DFT results

At the GLLB-SC level, ordered Hf0.5Zr0.5SiO4 (space group Amm2) shows a calculated smallest direct gap of 6.025 eV.

According to r²SCAN, Ta2NbVO10 (space group Pm) has a calculated smallest direct gap of 1.879 eV.

At the GGA-PBE level, a sheet of ZrSnS4 shows a calculated smallest direct gap of 0.828 eV.

According to PBE0@PBE, a sheet of Ge2CO2 (biaxially strained in plane by -1.5%) has a calculated smallest direct gap of 3.931 eV.